Simulation summary

## Ag1 Cu1 Sc2 Se4 [Cm], under 1.5 GPa
DFT (r2SCAN) results
a-axis lattice constant: 14.72 Å
unit cell dimension b: 3.915 Å
cell length c: 6.730 Å
crystal density: 5.522 g/cm^3
nearest-neighbor distance averaged over all atoms: 2.545 Å
shortest Se–X distance (X in the first shell): 2.450 Å

## Mg3Mn3Se4Te2 [P3m1], +1% biaxial strain in the (0001) plane
hybrid DFT (HSE06) results
remark: not the ground state
softest optical mode frequency at q = 0 (negative if unstable): 24.74 cm⁻¹

## InGa3P3As [R3m], -1.5% biaxial strain in the (0001) plane
DFT (r2SCAN) results
total energy per atom referenced to zero strain: 5.511 meV atom⁻¹
avg. in-plane stress (+ = tension): -2.719 GPa

## Al1 Rh2 Zn1 [P4/mmm]
DFT (r2SCAN) results
heat of formation: -0.86 eV atom⁻¹